DFT-r2SCAN run on tetragonal Hf2ZnSb3 (P-4m2, #115) finished: real part of the dielectric function at 633 nm = 3.9, absorptive part ε2 of the complex permittivity for 633 nm light = 17
r²SCAN+rVV10 run on monoclinic Ba2SrCaS4 (P2/m, #10) finished: computed smallest direct band-gap energy Eg,dir = 2.50 eV